Computed values

r2SCAN-D4//ωB97X-D3(BJ) predicts that gaseous Te(OH)(OMe) (name: hydroxo(methoxo)tellurium) (remark: not checked against measurements) has a vertical IE of 8.24 eV, an AIE of 7.95 eV, an EA (adiabatic) of 1.25 eV and an anion vertical detachment energy of 2.51 eV.